{"formula": "Ni3Rh13", "sg": "Amm2", "xc": "r2SCAN meta-GGA", "magnetization M [μB per atom]": 0.72}